Simulation summary

At the HSE06 + a hydrogenic model with r2SCAN's band mass level, a Br-on-Se substitution in cadmoselite (CdSe) (remark: spin-orbit coupling matters here, and is left out; this method missed its lab check) shows a charge-state transition level (+/0) referenced to the VBM of 1.57 eV and a charge-state transition level (+/0) under the CBM of 0.02 eV.
According to hybrid DFT (HSE06), Se on Si's site in zinc-blende SiGe in F-43m (an ordered alloy, net spin 1 μB at charge +1 and 0 μB at charge 0) has a charge-state transition level (+/0) referenced to the VBM of 0.79 eV and a charge-state transition level (+/0) under the CBM of 0.30 eV.
According to DD-r2SCAN, an Os-on-Al substitution in wurtzite AlN in P63mc (in its lowest form at each charge) (remark: not checked against measurements) has a charge-state transition level (0/-) referenced to the VBM of 4.35 eV, a pressure coefficient of the (0/-1) transition level relative to the valence band maximum of 11 meV/GPa and a d[E_C − ε(0/-1)]/dP of 33 meV/GPa.
According to dielectric-dependent range-separated hybrid r2SCAN, O-substitutional N in freestanding ML BiOCl (remark: one charge is never the lowest in HSE06 (negative U); such values missed their lab check) has a charge-state transition level (2+/+) referenced to the VBM of 1.95 eV, a charge-state transition level (2+/+) under the CBM of 2.99 eV, an ε(+2/+1) vs. vacuum of -6.86 eV, a charge-state transition level (+/0) referenced to the VBM of 1.41 eV, a charge-state transition level (+/0) under the CBM of 3.52 eV and an ε(+1/0) vs. vacuum of -7.39 eV.
According to r2SCAN with HSE06 band edges + a polaron self-interaction correction, a Mg-on-Li substitution in ferroelectric LiTaO3 (remark: the host's gap is unsure; this method missed its lab check) has a charge-state transition level (+/0) referenced to the VBM of 5.17 eV and a charge-state transition level (+/0) under the CBM of 0.27 eV.
According to G₀W₀@r2SCAN + r2SCAN relaxation energies, Ca on Si's site in 3C-SiC in F-43m (remark: a charge may not be stable; not converged with the cell's size; not checked against measurements) has a charge-state transition level (-/2-) referenced to the VBM of 1.96 eV.
At the DD-RSH-CAM level, a Mo-on-Y substitution in monoclinic YAl3N4 in Cm (an ordered alloy) (remark: less sure for a partly filled d or f shell) shows a charge-state transition level (3+/2+) referenced to the VBM of 1.35 eV, a charge-state transition level (3+/2+) under the CBM of 2.92 eV, a charge-state transition level (2+/+) referenced to the VBM of 2.25 eV, a charge-state transition level (2+/+) under the CBM of 2.02 eV, a charge-state transition level (+/0) referenced to the VBM of 3.41 eV and a charge-state transition level (+/0) under the CBM of 0.86 eV.
At the hybrid DFT (HSE06) level, Ti adatom on free-standing monolayer black phosphorus (remark: depends on the cell's size; the carrier is lower when delocalised; the same atoms are lower as another defect; such values missed their lab check) shows a charge-state transition level (0/-) referenced to the VBM of 2.04 eV, a charge-state transition level (0/-) under the CBM of -0.44 eV and an ε(0/-1) vs. vacuum of -3.42 eV.
At the G₀W₀@r2SCAN + r2SCAN relaxation energies level, Si on Zr's site in monoclinic ZrO2 in P21/c (remark: the host's gap may be too narrow; not converged with the cell's size; not checked against measurements) shows a charge-state transition level (-/2-) referenced to the VBM of 5.06 eV.
According to DFT (r2SCAN), a Re-on-Si substitution in beta-Si3N4 (net spin 1 μB at charge -4 and 2 μB at charge -5, in a metastable form at charge -5) (remark: one charge is never the lowest (negative U); an unsure charge correction; one charge would lose its carrier to a band; this method missed its lab check) has a charge-state transition level (4-/5-) referenced to the VBM of 5.16 eV and a charge-state transition level (4-/5-) under the CBM of -0.18 eV.
At the DD-RSH-CAM level, a Rh-on-Sn substitution in alpha-SnO in P4/nmm (remark: an unsure finite-size correction; less sure for a partly filled d or f shell; the host's gap may be too wide; this method missed its lab check) shows a charge-state transition level (0/-) referenced to the VBM of 0.15 eV and a charge-state transition level (0/-) under the CBM of 0.35 eV.
At the DD-r2SCAN level, a Cu-on-B substitution in cubic BN (in its lowest form at each charge) (remark: not checked against measurements) shows a charge-state transition level (-/2-) referenced to the VBM of 4.26 eV, a pressure coefficient of the (-1/-2) transition level relative to the valence band maximum of 5 meV/GPa and a d[E_C − ε(-1/-2)]/dP of -1 meV/GPa.
At the rev-vdW-DF2 level, the Ti adatom on the S side of free-standing monolayer Janus 2H-WSSe (remark: such values missed their lab check) shows a charge-state transition level (2+/+) referenced to the VBM of -0.08 eV, a charge-state transition level (2+/+) under the CBM of 1.83 eV, an ε(+2/+1) vs. vacuum of -5.72 eV, a charge-state transition level (+/0) referenced to the VBM of 0.16 eV, a charge-state transition level (+/0) under the CBM of 1.59 eV and an ε(+1/0) vs. vacuum of -5.48 eV.
According to r2SCAN+rVV10 + spin-orbit coupling, free-standing single layer of 1T-PtSe2 with one adsorbed aluminum atom (remark: the same atoms are lower as another defect; such values missed their lab check) has a charge-state transition level (2+/+) referenced to the VBM of -0.79 eV, a charge-state transition level (2+/+) under the CBM of 2.18 eV and an ε(+2/+1) vs. vacuum of -6.54 eV.
According to HSE06 + a hydrogenic model with r2SCAN's band mass, a P-on-In substitution in bixbyite In2O3 (on the 24d site with 6 O neighbours at a mean 2.19 Å) (remark: the host's gap may be too narrow) has a charge-state transition level (2+/+) referenced to the VBM of 2.51 eV, a charge-state transition level (2+/+) under the CBM of 0.10 eV, a charge-state transition level (+/0) referenced to the VBM of 2.58 eV and a charge-state transition level (+/0) under the CBM of 0.03 eV.
According to r2SCAN with HSE06 band edges, interstitial Pt in cubic GaAs (remark: a lower state may be missing; spin-orbit coupling matters here, and is left out; less sure for a partly filled d or f shell) has a charge-state transition level (+/0) referenced to the VBM of 0.20 eV and a charge-state transition level (+/0) under the CBM of 1.16 eV.
According to DFT (r2SCAN), a calcium–fluorine divacancy in fluorite CaF2 (in its lowest form at each charge) (remark: not checked against measurements) has a charge-state transition level (0/-) referenced to the VBM of 0.52 eV, a pressure coefficient of the (0/-1) transition level relative to the valence band maximum of 32 meV/GPa and a d[E_C − ε(0/-1)]/dP of 35 meV/GPa.
At the DD-RSH-CAM level, interstitial K in HfO2 in Pca21 (remark: the carriers may be the host's own; a lower state may be missing; this method missed its lab check) shows a charge-state transition level (+/0) referenced to the VBM of 5.55 eV and a charge-state transition level (+/0) under the CBM of 1.55 eV.
According to HSEsol, a Si-on-In substitution complexed with a Ga-site vacancy in CuAu-I ordered In0.5Ga0.5As in P-4m2 (an ordered alloy, in its lowest form at each charge) (remark: not checked against measurements) has a charge-state transition level (-/2-) referenced to the VBM of 0.34 eV, a pressure coefficient of the (-1/-2) transition level relative to the valence band maximum of -1 meV/GPa and a d[E_C − ε(-1/-2)]/dP of 97 meV/GPa.
At the DD-RSH-CAM level, a P-on-N substitution in sinoite (Si2ON2) (remark: the host's gap may be too wide) shows a charge-state transition level (+/0) referenced to the VBM of 1.81 eV, a charge-state transition level (+/0) under the CBM of 6.30 eV, a charge-state transition level (0/2-) referenced to the VBM of 6.87 eV and a charge-state transition level (0/2-) under the CBM of 1.24 eV.
According to r2SCAN with HSE06 band edges, B on O's site in ferroelectric LiNbO3 in R3c (remark: a lower state may be missing; the host's gap is unsure) has a charge-state transition level (3+/+) referenced to the VBM of 4.25 eV, a charge-state transition level (3+/+) under the CBM of 0.78 eV, a charge-state transition level (+/-) referenced to the VBM of 4.25 eV and a charge-state transition level (+/-) under the CBM of 0.78 eV.
At the r2SCAN+rVV10 on r2SCAN geometries level, an added Cu atom in a-In2O3 (mean over cells' lowest sites) (remark: not checked against measurements; a learned potential made the glass; charge or spin leaves the guest in some cells) shows a charge-state transition level (2+/+) referenced to the VBM of 0.80 eV.
At the DD-RSH-CAM level, a B-on-O substitution in corundum-type Ga2O3 (remark: a lower state may be missing; the host's gap may be too wide) shows a charge-state transition level (3+/+) referenced to the VBM of 5.26 eV, a charge-state transition level (3+/+) under the CBM of 0.65 eV, a charge-state transition level (+/2-) referenced to the VBM of 5.28 eV and a charge-state transition level (+/2-) under the CBM of 0.62 eV.
At the hybrid DFT (HSE06) level, substitutional Re on the Se site in freestanding 2H-WSe2 monolayer (remark: such values missed their lab check) shows a charge-state transition level (+/0) referenced to the VBM of -0.01 eV, a charge-state transition level (+/0) under the CBM of 2.09 eV, an ε(+1/0) vs. vacuum of -5.49 eV, a charge-state transition level (0/-) referenced to the VBM of 1.87 eV, a charge-state transition level (0/-) under the CBM of 0.21 eV and an ε(0/-1) vs. vacuum of -3.61 eV.